Computed values

[PBE+D3(BJ)] As1 Cd2 Cl1 (space group #156), pressurized to 6 GPa: volume = 24.2 Å³ per atom
[r2SCAN meta-GGA] C1 Li4 O6 Ti1 (space group #5), -1% biaxial strain parallel to (001): volume = 9.9 Å³ per atom
[MACE-MPA-0 (machine-learned potential)] Ru4 Si3 Sn1 (space group #146): volume = 14.4 Å³ per atom
[r2SCAN meta-GGA] Al6 Cu2 Rh1 (space group #12), pressurized to 5 GPa: volume = 15.6 Å³ per atom